DFT results

Within HSE06, AuBa4Pd (space group C2/c) is found to have a computed bandgap energy of 0.0 eV.
The (110) surface of MgPdAuZn (space group F-43m) (13.3 Å film) was studied in r²SCAN+SOC, where its computed bandgap energy equals 0.0 eV.